DFT results

The point defect Si_V in A15 V3Ge in No. 223 (sublattice concentration 1/24) was studied in HSE06, where its ΔE_sub equals -0.3 eV.

Within r2SCAN, the point defect Pb_Al in Ga3AlP4 in No. 24 (sublattice concentration 1/4) is found to have a ΔE_sub of 2.9 eV.

The point defect Hf_Zn in Cu2ZnSnS4 in No. 121 (sublattice concentration 1/4) was studied in r2SCAN, where its ΔE_sub equals -0.4 eV.

Within HSE06, the point defect Pd_V in L12 VCo3 (sublattice concentration 1/8) is found to have a ΔE_sub of 3.3 eV.

The point defect Sb_Pb in Pb2GeBr6 in No. 162 (sublattice concentration 1/6) was studied in r2SCAN (remark: doubtful: it includes the strain energy of another functional's geometry), where its ΔE_sub equals 2.8 eV.

The point defect S_P (site 3 of 7) in Ga6Al2NP7 in No. 160 (sublattice concentration 1/21) was studied in r2SCAN, where its ΔE_sub equals 0.2 eV.

Within MS1, the point defect Sn_Sb (next to 4 Ga) in Ga3AlSb4 in No. 20 (sublattice concentration 1/16) (remark: doubtful: it includes the strain energy of another functional's geometry) is found to have a ΔE_sub of 0.6 eV.

The point defect Pb_Sn in KSn2I5 in No. 69 (sublattice concentration 1/8) was studied in HSE06, where its ΔE_sub equals -0.6 eV.